[r²SCAN] rhombohedral NaIO₃ in R3c: volumetric mass density = 4.22 g cm⁻³, energy above the convex hull of competing phases = 32 meV/atom, crystal binding energy relative to isolated atoms = 3.10 eV/atom [experiment: NaIO3 (orthorhombic, Pnma): density 4.28 g/cm³ (298 K)]
[r²SCAN] Zr3C2O2 in R-3m: ΔHf = -2.1 eV/atom
[r²SCAN] monoclinic GaZnGeN₃ in P2₁, (103) face (remark: may be polar): surface energy σ = 1.8 J/m²
[r2SCAN+U] Cu2NiO2 in C2/c: cell volume per atom = 13 Å³/atom
[r²SCAN] tetragonal Lu₂Pb₄O₇ in P4̄2m: shear modulus μ = 21 GPa, elastic modulus = 51 GPa
[Boltzmann equation in PET-MAD, on a structure that the potential relaxed and DFT didn't] trigonal AlGeP in P3m1, temperature: 300: mean phonon thermal conductivity κph at room temperature from the Peierls-Boltzmann equation with a learned interatomic potential = 40.08 W/m-K, lattice thermal conductivity along the most conductive direction at room temperature from the Boltzmann transport equation with a machine-learned potential = 47.38 W/m-K, phonon thermal conductivity κph in the direction where it is lowest, from the Boltzmann equation with an ML potential at room temperature = 25.47 W/m-K, ratio of maximum to minimum directional lattice thermal conductivity at room temperature from the Boltzmann transport equation with a machine learning interatomic potential = 1.86, κL,avg (300 K, isotopically pure, BTE, MLIP) = 43.06 W/m-K, mean relative phonon linewidth at room temperature (BTE, machine-learning potential) = 0.40 %
[optB86b-vdW] monoclinic TaSe₃ in P2₁/m: volumetric mass density = 7.96 g cm⁻³, energy above the convex hull of competing phases = -47 meV/atom, density of states at the Fermi energy = 0.17 per eV per atom
[PBEsol] monoclinic AlHgCaNaS₄ in Pc: volumetric mass density = 3.97 g cm⁻³, energy above the convex hull of competing phases = 82 meV/atom